Computed values

ordered Zr0.5Ti0.5Mn2(10-10) (P-3m1) (8.3 Å slab) was studied in PBEsol, where its density of states within about 0.2 eV of the Fermi level equals 1.351 states/eV per atom.